{"compound": "KNO2", "space_group": "C2", "method": "LDA", "calculated smallest direct gap [eV]": 2.502}